Cd₂GeSiN₄ (P2₁) | DFT (PBE) | theoretical minimum direct band gap: 1.769 eV
Li₇TaO₆ (R3), +1.5% uniaxial strain along [0001] | HSE06@PBE | theoretical minimum direct band gap: 6.748 eV